Relaxed structures from a DFT study of an Al vacancy near the interface of Al2O3 on Al0.25Ga0.75N(0001)

They can include metastable forms and reference structures, such as a clean host or a free molecule. Learned potentials proposed many of the starting structures, and made any amorphous part.

A periodic cell (Al70Ga56H4N75O79, net moment 1 μB), relaxed in r2SCAN:
284
Lattice="11.4785 0 0 -0.4415 11.47 0 -0.3357 -0.4538 23.5157" pbc="T T T"
N 3.533 0.898 0.012
N 5.618 3.189 0.028
N 2.558 4.011 0.108
N 10.991 4.804 0.125
N 7.894 5.497 0.079
N 0.84 10.104 0.063
N 0.388 1.692 0.195
N 8.768 2.4 0.161
N 4.757 6.302 0.198
N 6.967 8.598 0.194
N 6.579 0.171 0.32
N 1.772 7.092 0.276
N 10.082 7.848 0.313
N 3.99 9.341 0.277
N 9.151 10.937 0.306
Al 5.215 1.463 0.725
Ga 2.213 2.192 0.715
Ga 7.395 3.725 0.699
Ga 10.517 3.016 0.766
Ga 4.349 4.478 0.754
Ga 1.259 5.266 0.811
Ga 9.618 6.014 0.824
Ga 6.582 6.768 0.785
Al 3.524 7.579 0.845
Ga 0.39 8.364 0.848
Ga 2.6 10.636 0.762
Ga 10.988 11.348 0.803
Al 8.327 0.721 0.888
Ga 8.716 9.105 0.896
Al 5.712 9.843 0.869
N 5.209 1.403 2.662
N 2.173 2.18 2.69
N 10.544 2.977 2.72
N 7.431 3.734 2.692
N 4.341 4.495 2.712
N 6.557 6.806 2.739
N 3.424 7.56 2.73
N 2.582 10.68 2.722
N 10.975 11.38 2.75
N 8.28 0.686 2.768
N 1.263 5.312 2.76
N 9.645 6.029 2.778
N 0.42 8.319 2.789
N 8.765 9.105 2.819
N 5.702 9.9 2.751
Al 6.539 0.193 3.341
Al 3.473 0.953 3.316
Ga 5.666 3.205 3.316
Ga 2.572 3.984 3.34
Ga 4.783 6.286 3.344
Ga 3.905 9.368 3.328
Ga 0.391 1.699 3.37
Ga 8.763 2.479 3.369
Ga 10.976 4.754 3.395
Ga 7.865 5.511 3.368
Al 1.702 7.054 3.37
Ga 10.103 7.822 3.403
Ga 6.994 8.586 3.41
Ga 0.833 10.125 3.395
Ga 9.201 10.9 3.421
N 6.555 0.188 5.24
N 3.434 0.932 5.216
N 0.325 1.713 5.337
N 8.8 2.479 5.33
N 5.669 3.23 5.267
N 2.555 3.988 5.29
N 7.838 5.557 5.322
N 4.821 6.315 5.299
N 1.666 7.045 5.265
N 3.876 9.384 5.274
N 0.858 10.137 5.342
N 10.938 4.709 5.357
N 10.067 7.858 5.362
N 7.03 8.569 5.365
N 9.213 10.847 5.386
Ga 5.201 1.444 5.89
Ga 2.115 2.201 5.949
Ga 7.432 3.746 5.923
Ga 4.334 4.508 5.885
Ga 9.628 6.045 5.942
Al 6.55 6.815 5.913
Ga 3.437 7.571 5.875
Ga 5.668 9.875 5.894
Al 2.599 10.664 5.857
Ga -0.041 -0.093 6.023
Ga 8.312 0.684 5.955
Al 10.519 2.958 5.969
Ga 1.235 5.265 5.954
Ga 0.382 8.349 5.969
Al 8.765 9.098 5.972
N 2.681 10.666 7.71
N 5.193 1.467 7.822
N 4.264 4.494 7.822
N 6.534 6.822 7.804
N 3.413 7.601 7.813
N 5.615 9.876 7.847
N 8.308 0.701 7.925
N 2.045 2.239 7.91
N 10.492 2.901 7.885
N 7.445 3.723 7.874
N 1.239 5.238 7.926
N 9.629 6.054 7.89
N 0.392 8.358 7.937
N 8.773 9.119 7.883
N 0.028 -0.1 8.033
Al 3.869 9.359 8.32
Ga 5.63 3.242 8.444
Ga 4.74 6.303 8.385
Ga 6.488 0.202 8.5
Ga 3.427 0.953 8.535
Al 8.73 2.462 8.483
Al 2.556 3.974 8.473
Ga 10.899 4.733 8.508
Ga 7.845 5.543 8.477
Ga 1.675 7.049 8.544
Ga 6.97 8.63 8.459
Al 0.337 1.685 8.571
Ga 10.098 7.834 8.56
Ga 1.073 10.095 8.581
Ga 9.235 10.895 8.576
N 3.606 9.29 10.205
N 4.707 6.277 10.297
N 3.345 1.014 10.416
N 8.69 2.487 10.371
N 5.579 3.289 10.372
N 2.584 4.015 10.373
N 7.785 5.58 10.429
N 6.833 8.736 10.4
N 2.2 9.611 10.386
N 6.345 0.201 10.47
N 0.216 1.726 10.521
N 10.805 4.728 10.485
N 1.601 6.994 10.534
N 10.074 7.84 10.516
N 9.123 10.929 10.556
Ga 1.168 5.174 10.917
Ga 6.421 6.87 10.914
Ga 5.007 1.548 11.045
Ga 2.066 2.219 11.013
Al 10.363 2.988 11.04
Ga 7.335 3.761 10.963
Al 4.325 4.555 10.951
Al 5.393 9.928 10.959
Ga 8.125 0.721 11.072
Ga 3.405 7.482 11.054
Ga 8.687 9.124 11.064
Ga 9.507 6.059 11.191
Ga 0.365 8.273 11.349
Ga 11.118 0.121 11.488
O 0.185 10.065 12.041
H 8.156 0.742 12.618
O 4.699 4.748 12.661
O 1.086 4.899 12.746
O 6.432 7.285 12.693
O 5.138 9.821 12.698
O 7.234 3.378 12.791
O 4.609 2.04 12.94
O 1.797 2.319 12.923
O 10.305 2.976 12.863
O 3.717 7.326 12.86
O 8.985 8.852 12.901
O 8.913 6.091 13.038
O 0.121 7.709 13.191
O 2.966 -0.235 13.43
O -0.174 0.361 13.542
Al 7.951 7.548 13.522
Al 0.499 3.416 13.588
Al 0.843 10.713 13.591
Al 5.537 3.441 13.681
Al 5.143 8.143 13.716
Al 3.103 1.553 13.842
Al 8.655 2.828 13.751
Al 0.804 6.233 13.857
Al 4.144 10.645 13.89
Al 3.948 5.757 13.984
Al 10.356 8.791 14.184
O 8.569 1.256 14.678
O 11.014 5.353 14.678
O 6.9 8.463 14.744
Al 9.247 5.661 14.825
O 2.321 6.11 14.752
Al 10.127 0.37 14.919
O 5.176 0.498 14.904
O 4.302 4.133 14.928
O 4.205 9.259 14.917
O 5.036 6.759 14.955
O 0.504 9.648 14.981
O 6.574 2.87 15.117
O 8.961 3.907 15.062
O 9.544 7.501 15.127
O 9.36 10.121 15.114
O 0.856 3.337 15.299
Al 6.845 1.076 15.427
O 7.47 5.799 15.524
O 2.609 1.236 15.559
Al 7.884 9.484 15.834
Al 6.44 7.174 16.036
Al 7.473 4.059 16.207
O 6.966 10.895 16.239
O 10.876 1.187 16.306
Al -0.128 4.702 16.321
Al 4.341 0.914 16.527
Al 1.093 1.983 16.494
Al 2.271 6.4 16.492
Al 3.977 9.063 16.626
Al 4.405 4.086 16.669
O 2.407 8.175 16.67
Al 0.912 9.205 16.718
O 9.655 5.622 16.953
O 0.677 6.087 16.98
O 7.909 8.152 17.02
O 6.101 1.334 17.093
Al 9.576 7.425 17.064
O 5.25 7.938 17.241
O 3.879 2.514 17.285
O 10.773 8.801 17.256
O 3.917 10.717 17.336
O 6.015 4.49 17.355
O 3.289 5.286 17.402
O -0.077 3.342 17.488
Al 9.891 2.17 17.603
O 8.583 3.426 17.582
Al 7.178 0.218 17.818
O 8.759 0.832 18.158
O 1.62 1.428 18.169
O 1.56 9.863 18.31
Al 9.098 4.883 18.542
O 9.805 7.288 18.928
Al 3.345 2.32 18.974
Al 5.074 7.595 18.968
Al 10.317 9.178 18.991
Al 1.552 -0.065 19.139
O 5.974 10.712 19.076
Al 5.932 4.566 19.174
O 3.755 8.774 19.233
Al 4.154 10.607 19.243
O -0.594 10.92 19.157
O 10.546 2.014 19.323
Al 0.308 3.304 19.305
O 2.137 3.671 19.287
Al 2.929 5.3 19.292
O 8.729 9.994 19.27
O 4.683 5.942 19.414
O 1.708 6.628 19.37
Al 9.861 0.351 19.487
O 3.504 0.554 19.518
O 10.684 4.814 19.456
Al 1.964 8.427 19.526
O 4.856 3.211 19.644
O 7.627 5.014 19.59
Al -0.163 6.579 19.658
Al 7.148 9.581 19.726
O 6.521 7.997 19.807
O 0.191 8.491 19.991
O 1.631 -0.332 21.018
O 9.284 0.536 21.213
O 6.764 1.999 21.224
O 0.536 3.448 21.213
O 3.04 5.087 21.219
O 4.056 10.538 21.213
O 3.409 2.221 21.417
O 5.856 4.71 21.428
O 10.851 6.268 21.432
O 2.11 8.619 21.358
Al 3.235 0.386 21.547
Al 5.28 2.859 21.472
O 8.99 3.751 21.489
Al 7.656 5.041 21.549
O 7.25 9.675 21.499
O 8.051 6.837 21.6
O 4.858 7.588 21.61
O 10.053 9.199 21.633
Al 0.513 9.521 21.629
Al 2.241 3.572 21.733
Al 10.637 4.453 21.727
Al 8.377 2.037 21.785
Al 4.504 5.837 21.837
Al 6.66 7.992 21.768
Al 3.717 8.943 21.935
Al 9.669 7.456 21.994
Al 8.773 10.403 21.994
H 0.045 1.226 22.689
H 6.276 -0.309 22.809
H 1.407 6.653 22.771

A periodic cell (Al70Ga56H4N75O79, net moment 3 μB), relaxed in r2SCAN:
284
Lattice="11.4785 0 0 -0.4415 11.47 0 -0.3357 -0.4538 23.5157" pbc="T T T"
N 3.503 0.897 0.012
N 5.596 3.189 0.044
N 2.544 4.008 0.121
N 10.962 4.81 0.099
N 7.864 5.506 0.082
N 0.812 10.104 0.059
N 0.366 1.691 0.19
N 8.738 2.404 0.158
N 4.729 6.303 0.197
N 6.931 8.603 0.193
N 6.544 0.171 0.316
N 1.747 7.09 0.274
N 10.05 7.86 0.342
N 3.954 9.34 0.258
N 9.121 10.936 0.323
Al 5.183 1.464 0.72
Ga 2.191 2.188 0.709
Ga 10.489 3.023 0.734
Ga 7.369 3.728 0.687
Ga 4.332 4.478 0.754
Ga 1.228 5.259 0.787
Ga 9.592 6.008 0.805
Ga 6.552 6.769 0.775
Al 3.498 7.579 0.833
Ga 0.368 8.362 0.842
Ga 2.573 10.634 0.75
Ga 10.963 11.348 0.796
Al 8.29 0.727 0.875
Ga 8.674 9.106 0.895
Al 5.672 9.842 0.856
N 5.171 1.387 2.667
N 2.153 2.161 2.691
N 10.516 2.965 2.694
N 7.4 3.719 2.686
N 4.317 4.482 2.717
N 1.238 5.294 2.745
N 6.526 6.79 2.732
N 3.4 7.551 2.724
N 5.66 9.886 2.744
N 2.551 10.663 2.718
N 10.947 11.365 2.744
N 8.239 0.678 2.754
N 9.615 6.006 2.761
N 0.396 8.302 2.787
N 8.723 9.088 2.813
Al 6.503 0.177 3.326
Al 3.442 0.925 3.321
Ga 0.363 1.694 3.335
Ga 8.737 2.468 3.342
Ga 5.639 3.186 3.306
Ga 2.547 3.969 3.323
Ga 7.835 5.493 3.347
Ga 4.755 6.272 3.334
Ga 3.868 9.355 3.329
Ga 10.951 4.738 3.368
Al 1.681 7.032 3.35
Ga 10.067 7.798 3.363
Ga 6.952 8.569 3.391
Ga 0.807 10.108 3.381
Ga 9.159 10.886 3.38
N 6.518 0.157 5.226
N 3.4 0.875 5.245
N 1.655 7.005 5.245
N 0.301 1.703 5.297
N 8.777 2.453 5.306
N 5.641 3.191 5.267
N 2.536 3.955 5.281
N 10.919 4.681 5.332
N 7.806 5.52 5.303
N 4.793 6.285 5.293
N 10.024 7.812 5.318
N 6.984 8.535 5.344
N 3.836 9.362 5.289
N 0.82 10.104 5.337
N 9.159 10.816 5.336
Ga 11.373 -0.101 5.928
Ga 8.275 0.66 5.916
Ga 5.176 1.406 5.878
Ga 2.085 2.171 5.916
Al 10.493 2.936 5.937
Ga 7.41 3.71 5.905
Ga 4.313 4.477 5.871
Ga 1.212 5.229 5.932
Ga 9.598 5.999 5.908
Al 6.525 6.778 5.894
Ga 3.419 7.542 5.871
Ga 0.338 8.289 5.899
Al 8.727 9.058 5.913
Ga 5.637 9.845 5.885
Al 2.549 10.608 5.893
N 5.158 1.404 7.829
N 4.258 4.448 7.815
N 6.521 6.768 7.784
N 3.411 7.566 7.815
N 0.335 8.258 7.845
N 8.743 9.056 7.812
N 5.587 9.841 7.835
N 2.569 10.567 7.821
N -0.08 -0.085 7.888
N 8.265 0.671 7.883
N 2.036 2.188 7.898
N 10.478 2.869 7.854
N 7.428 3.663 7.861
N 1.233 5.188 7.91
N 9.602 5.971 7.854
Ga 5.621 3.192 8.424
Ga 4.74 6.258 8.384
Ga 6.952 8.574 8.427
Al 3.86 9.307 8.383
Ga 0.796 10.049 8.431
Ga 6.483 0.152 8.501
Ga 3.391 0.892 8.454
Al 0.307 1.649 8.515
Al 8.729 2.413 8.465
Al 2.554 3.933 8.452
Ga 10.891 4.683 8.501
Ga 7.825 5.482 8.464
Ga 1.669 7.01 8.493
Ga 10.046 7.75 8.488
Ga 9.171 10.842 8.476
N 4.052 9.116 10.248
N 4.746 6.215 10.293
N 0.57 9.892 10.34
N 3.415 1.125 10.392
N 8.744 2.418 10.356
N 5.601 3.221 10.357
N 2.621 3.948 10.359
N 7.79 5.487 10.416
N 10.032 7.696 10.438
N 6.929 8.635 10.365
N 9.16 10.825 10.426
N 6.429 0.152 10.486
N 0.256 1.624 10.473
N 10.851 4.646 10.48
N 1.672 6.974 10.471
Ga 1.205 5.155 10.901
Ga 6.463 6.799 10.949
Ga 7.381 3.677 10.954
Al 4.366 4.504 10.958
Ga 8.727 9.04 10.997
Al 5.619 9.848 11.014
Ga 8.259 0.64 11.074
Ga 5.166 1.503 11.103
Ga 1.996 2.236 11.063
Al 10.419 2.886 11.057
Ga 3.463 7.455 11.055
Ga -0.563 11.241 11.137
Ga 9.51 5.954 11.191
Ga 0.303 8.15 11.17
H 8.301 0.6 12.612
O 4.78 4.73 12.65
O 1.171 4.932 12.727
O 6.514 7.269 12.711
O 5.245 9.82 12.728
O 7.291 3.303 12.779
O 3.804 7.306 12.847
O 8.973 8.847 12.815
O -0.291 10.461 12.848
O 4.685 2.031 12.912
O 1.818 2.358 12.942
O 10.375 2.932 12.877
O 8.967 6.046 13.015
O 0.191 7.763 13.033
O 3.027 -0.224 13.375
Al 8.049 7.541 13.563
Al 5.61 3.438 13.7
Al 0.507 3.512 13.678
Al 5.219 8.148 13.727
Al 3.173 1.577 13.797
Al 8.725 2.825 13.775
Al 0.856 6.308 13.81
Al 4.214 10.648 13.891
Al 4.012 5.766 13.972
Al 10.445 9.01 13.959
Al 0.932 10.906 14.056
O -0.373 5.301 14.599
O 8.635 1.262 14.665
O 2.375 6.145 14.715
O 6.934 8.516 14.74
O 0.41 0.703 14.802
Al 9.335 5.674 14.821
O 5.349 0.453 14.878
O 4.334 4.135 14.903
O 4.216 9.25 14.906
O 5.085 6.769 14.966
O 9.615 7.58 14.983
O 6.632 2.9 15.138
O 9.002 3.926 15.067
O 0.678 9.511 15.1
O 9.431 10.184 15.077
Al 10.154 0.444 15.248
O 0.846 3.313 15.401
Al 6.948 1.089 15.457
O 2.845 1.218 15.493
O 7.522 5.853 15.471
Al 7.963 9.524 15.813
Al 6.495 7.213 16.037
Al 7.508 4.136 16.215
Al 0.976 1.72 16.292
Al -0.089 4.722 16.34
O 7.167 10.971 16.357
Al 4.412 0.926 16.483
Al 2.323 6.404 16.459
Al 4.025 9.075 16.621
O 10.575 1.304 16.693
Al 4.415 4.09 16.65
O 9.714 5.688 16.815
O 2.508 8.141 16.767
Al 0.963 9.092 16.788
O 0.691 6.196 16.866
Al 9.646 7.465 16.944
O 7.981 8.161 16.968
O 6.137 1.343 17.083
O 3.951 2.519 17.273
O 6.009 4.57 17.322
O 5.312 7.976 17.252
O 10.777 8.81 17.305
O 3.934 10.725 17.328
O 3.273 5.26 17.395
O -0.215 3.541 17.625
O 8.529 3.655 17.673
Al 9.787 2.391 17.843
Al 7.194 0.288 17.912
O 1.608 1.326 17.962
O 1.559 9.83 18.357
O 8.61 1.068 18.482
Al 9.117 5.19 18.567
Al 3.369 2.33 18.916
O 9.752 7.115 18.865
Al 5.076 7.608 18.97
Al 10.29 9.241 18.982
Al 1.541 -0.045 19.088
Al 5.94 4.596 19.142
O 5.935 10.733 19.099
O 8.697 10.023 19.228
Al 4.118 10.616 19.232
O -0.611 10.946 19.181
Al 0.304 3.383 19.341
O 2.141 3.63 19.274
Al 2.923 5.284 19.284
O 3.753 8.771 19.268
O 4.669 5.955 19.405
O 1.676 6.605 19.377
Al 9.876 0.425 19.543
O 3.453 0.579 19.502
O 10.606 2.064 19.466
Al 1.95 8.408 19.527
O 4.863 3.234 19.63
O 10.639 4.857 19.616
O 7.59 5.129 19.619
Al -0.18 6.606 19.724
Al 7.124 9.617 19.734
O 6.515 8.023 19.819
O 0.124 8.467 19.966
O 1.605 -0.319 21.011
O 6.731 1.979 21.245
O 0.557 3.514 21.242
O 3.034 5.086 21.209
O 4.011 10.553 21.206
O 9.294 0.548 21.267
O 2.06 8.618 21.348
O 3.421 2.231 21.439
Al 3.203 0.402 21.539
Al 5.263 2.869 21.462
O 8.943 3.769 21.501
O 5.833 4.71 21.454
Al 7.627 5.067 21.539
O 10.855 6.34 21.499
O 7.235 9.697 21.507
O 8.038 6.867 21.626
O 4.836 7.594 21.612
O 10.028 9.224 21.634
Al 0.482 9.545 21.62
Al 2.247 3.576 21.747
Al 10.606 4.49 21.669
Al 8.351 2.05 21.777
Al 4.488 5.841 21.832
Al 6.638 8.01 21.763
Al 3.68 8.947 21.907
Al 9.644 7.49 22.031
Al 8.751 10.42 22.015
H 0.028 1.22 22.683
H 6.236 -0.302 22.805
H 1.369 6.656 22.769

A periodic cell (Al70Ga56H4N75O79, charge -1), relaxed in r2SCAN:
284
Lattice="11.4785 0 0 -0.4415 11.47 0 -0.3357 -0.4538 23.5157" pbc="T T T"
N 3.505 0.897 0.008
N 5.596 3.188 0.04
N 2.544 4.008 0.118
N 10.963 4.81 0.097
N 7.866 5.505 0.08
N 0.812 10.104 0.054
N 0.366 1.691 0.185
N 8.739 2.404 0.156
N 4.73 6.302 0.193
N 6.933 8.603 0.19
N 6.545 0.171 0.312
N 1.748 7.09 0.269
N 10.051 7.86 0.337
N 3.957 9.34 0.255
N 9.122 10.936 0.317
Al 5.184 1.464 0.721
Ga 2.192 2.187 0.709
Ga 10.491 3.022 0.735
Ga 7.369 3.727 0.689
Ga 2.574 10.634 0.749
Ga 4.332 4.478 0.755
Ga 1.228 5.259 0.788
Ga 9.593 6.009 0.806
Ga 6.553 6.769 0.776
Al 3.499 7.578 0.831
Ga 0.369 8.362 0.84
Ga 10.963 11.348 0.794
Al 8.292 0.726 0.875
Ga 8.676 9.106 0.895
Al 5.674 9.842 0.856
N 5.171 1.386 2.662
N 2.153 2.159 2.686
N 10.516 2.964 2.692
N 7.399 3.718 2.684
N 4.317 4.481 2.714
N 1.238 5.292 2.742
N 6.526 6.79 2.729
N 3.4 7.549 2.718
N 5.662 9.885 2.74
N 2.551 10.662 2.709
N 10.947 11.364 2.739
N 8.24 0.676 2.751
N 9.615 6.005 2.759
N 0.396 8.299 2.781
N 8.724 9.086 2.81
Al 6.502 0.176 3.329
Al 3.442 0.923 3.323
Ga 0.364 1.691 3.34
Ga 8.737 2.466 3.346
Ga 5.638 3.184 3.311
Ga 2.547 3.966 3.327
Ga 4.754 6.271 3.338
Ga 3.868 9.354 3.33
Ga 10.951 4.736 3.372
Ga 7.834 5.493 3.351
Al 1.681 7.03 3.352
Ga 10.068 7.798 3.368
Ga 6.951 8.569 3.396
Ga 0.808 10.107 3.382
Ga 9.161 10.884 3.385
N 6.517 0.156 5.223
N 3.399 0.871 5.236
N 1.654 7.002 5.241
N 0.301 1.7 5.295
N 8.776 2.452 5.304
N 5.639 3.188 5.266
N 2.535 3.95 5.279
N 10.918 4.679 5.33
N 7.804 5.518 5.303
N 4.791 6.284 5.292
N 10.023 7.812 5.317
N 6.982 8.534 5.343
N 3.834 9.36 5.279
N 0.819 10.1 5.327
N 9.159 10.814 5.335
Ga 11.378 -0.107 5.939
Ga 8.274 0.657 5.922
Ga 5.17 1.401 5.889
Ga 2.089 2.162 5.93
Al 10.493 2.932 5.941
Ga 7.407 3.707 5.912
Ga 4.311 4.476 5.878
Ga 1.213 5.226 5.937
Ga 9.597 5.998 5.915
Al 6.521 6.778 5.9
Ga 3.415 7.546 5.88
Ga 0.341 8.29 5.908
Al 8.725 9.057 5.919
Ga 5.629 9.845 5.895
Al 2.548 10.605 5.905
N 5.154 1.4 7.829
N 4.254 4.447 7.815
N 6.517 6.767 7.786
N 3.405 7.564 7.814
N 0.334 8.251 7.842
N 8.738 9.054 7.813
N 5.581 9.841 7.833
N 2.565 10.561 7.806
N -0.078 -0.09 7.887
N 8.268 0.67 7.882
N 2.036 2.182 7.896
N 10.476 2.867 7.852
N 7.424 3.661 7.862
N 1.231 5.18 7.908
N 9.599 5.97 7.856
Ga 5.613 3.185 8.433
Ga 4.731 6.262 8.391
Ga 6.941 8.579 8.434
Al 3.849 9.308 8.435
Ga 6.481 0.151 8.506
Ga 3.388 0.871 8.515
Al 0.31 1.644 8.517
Al 8.727 2.411 8.469
Al 2.552 3.923 8.46
Ga 10.89 4.68 8.505
Ga 7.82 5.482 8.47
Ga 1.667 7.006 8.497
Ga 10.047 7.753 8.494
Ga 0.806 10.04 8.485
Ga 9.177 10.84 8.482
N 4.737 6.215 10.297
N 4.01 9.15 10.264
N 3.405 1.044 10.41
N 8.743 2.421 10.358
N 5.599 3.23 10.361
N 2.611 3.949 10.362
N 7.784 5.489 10.42
N 10.019 7.694 10.44
N 6.92 8.642 10.368
N 0.625 9.898 10.357
N 9.17 10.827 10.428
N 6.439 0.159 10.484
N 0.257 1.623 10.466
N 10.846 4.642 10.481
N 1.664 6.965 10.472
Ga 1.202 5.151 10.904
Ga 6.452 6.807 10.943
Ga 2.036 2.182 11.028
Ga 7.374 3.674 10.956
Al 4.351 4.502 10.96
Ga 3.457 7.512 11.04
Ga 8.725 9.049 10.992
Al 5.559 9.855 10.999
Ga 8.256 0.639 11.074
Ga 5.107 1.487 11.067
Al 10.426 2.876 11.052
Ga 0.317 8.199 11.147
Ga -0.509 11.215 11.11
Ga 9.51 5.955 11.188
H 8.32 0.613 12.613
O 4.77 4.727 12.652
O 1.156 4.923 12.734
O 6.504 7.258 12.713
O 5.264 9.819 12.738
O 7.295 3.312 12.786
O 3.8 7.304 12.84
O 8.957 8.85 12.814
O 4.685 2.026 12.919
O 1.825 2.342 12.926
O 10.383 2.927 12.878
O -0.316 10.455 12.859
O 8.963 6.049 13.018
O 0.178 7.766 13.021
O 3.027 -0.236 13.416
Al 8.038 7.543 13.552
Al 5.603 3.434 13.693
Al 0.532 3.474 13.652
Al 5.211 8.15 13.714
Al 3.173 1.565 13.786
Al 8.734 2.83 13.77
Al 0.846 6.313 13.797
Al 10.435 9.009 13.939
Al 4.22 10.646 13.885
Al 4.006 5.773 13.964
Al 0.928 10.884 14.041
O -0.38 5.344 14.624
O 8.643 1.272 14.675
O 2.364 6.15 14.714
O 6.932 8.513 14.74
O 0.427 0.696 14.8
Al 9.33 5.685 14.817
O 5.352 0.449 14.885
O 4.337 4.147 14.907
O 4.215 9.25 14.906
O 5.077 6.774 14.967
O 9.599 7.591 14.989
O 6.626 2.902 15.142
O 9.004 3.934 15.067
O 0.684 9.504 15.105
O 9.433 10.187 15.078
Al 10.167 0.445 15.241
O 0.834 3.315 15.388
Al 6.95 1.092 15.453
O 2.851 1.258 15.5
O 7.518 5.854 15.482
Al 7.964 9.523 15.803
Al 6.488 7.217 16.03
Al 7.508 4.136 16.212
Al 1.004 1.717 16.274
Al -0.091 4.725 16.333
O 7.165 10.968 16.351
Al 4.417 0.935 16.476
Al 2.32 6.4 16.458
Al 4.422 4.096 16.648
Al 4.022 9.076 16.616
O 10.591 1.3 16.69
O 9.707 5.699 16.834
O 2.507 8.137 16.776
Al 0.965 9.093 16.788
O 0.701 6.175 16.907
Al 9.636 7.475 16.941
O 7.975 8.173 16.976
O 6.143 1.344 17.085
O 3.964 2.527 17.282
O 6.013 4.571 17.328
O 5.31 7.978 17.253
O 10.781 8.808 17.308
O 3.933 10.728 17.327
O 3.282 5.265 17.398
O -0.22 3.545 17.621
O 8.53 3.649 17.671
Al 9.795 2.386 17.831
Al 7.199 0.283 17.904
O 1.617 1.331 17.963
O 1.565 9.833 18.358
O 8.616 1.063 18.474
Al 9.117 5.184 18.562
Al 3.366 2.33 18.913
O 9.754 7.139 18.881
Al 5.077 7.609 18.967
Al 10.287 9.228 18.987
Al 1.54 -0.044 19.085
Al 5.942 4.595 19.144
O 5.938 10.733 19.096
O 8.699 10.025 19.232
Al 4.12 10.619 19.226
O -0.609 10.94 19.181
Al 0.303 3.387 19.333
O 2.141 3.633 19.272
Al 2.926 5.286 19.281
O 3.758 8.774 19.273
O 4.672 5.957 19.411
O 1.684 6.608 19.39
Al 9.88 0.422 19.537
O 3.457 0.581 19.505
O 10.61 2.062 19.461
Al 1.956 8.411 19.527
O 4.862 3.236 19.636
O 10.638 4.862 19.614
O 7.593 5.127 19.619
Al -0.175 6.609 19.72
Al 7.125 9.615 19.729
O 6.516 8.021 19.818
O 0.133 8.472 19.971
O 1.606 -0.316 21.009
O 6.733 1.982 21.243
O 0.557 3.516 21.237
O 3.037 5.083 21.209
O 4.016 10.556 21.205
O 9.295 0.549 21.263
O 2.067 8.624 21.349
O 3.42 2.231 21.44
Al 3.205 0.402 21.537
Al 5.264 2.869 21.463
O 8.946 3.769 21.499
O 5.837 4.711 21.454
Al 7.629 5.066 21.54
O 10.859 6.341 21.497
O 7.234 9.697 21.503
O 8.039 6.867 21.624
O 4.839 7.595 21.611
O 10.027 9.223 21.629
Al 0.485 9.545 21.616
Al 2.247 3.577 21.746
Al 10.608 4.492 21.667
Al 8.353 2.05 21.776
Al 4.49 5.842 21.829
Al 6.639 8.01 21.762
Al 3.686 8.95 21.906
Al 9.646 7.489 22.027
Al 8.751 10.42 22.01
H 0.028 1.221 22.679
H 6.238 -0.302 22.801
H 1.37 6.654 22.764
